First-principles data

| compound | symmetry | functional | volume per atom [Å^3/atom] |
|---|---|---|---|
| Cs₂TeSOF₄ | Cm | DFT-PBEsol | 22.4 |